First-principles data

crystal; space group; functional; CBM effective mass [m_0]
K2InVF6; P-1; r²SCAN+U; 19.00
W3Te2Se4; P3m1; r²SCAN+rVV10; 0.48
Bi2CuO4; I4/mmm; r²SCAN; 0.80
K3TlF4; Amm2; r²SCAN; 0.75
beta-LaS2; -; r²SCAN; 0.45
InBr; Cmcm; r²SCAN+rVV10; 0.24
C19H38O7; P1; r²SCAN+rVV10; 1.70
MoSe2Cl12; Fdd2; r²SCAN+U+rVV10; 20.00
KBa2LaS4; P2/m; r²SCAN+rVV10; 0.53
HgGe2S2; R-3m; r²SCAN+rVV10; 0.30
C26H22N4O6; P-1; r²SCAN+rVV10; 10.00
CsZnPO4; Pnma; r²SCAN; 0.45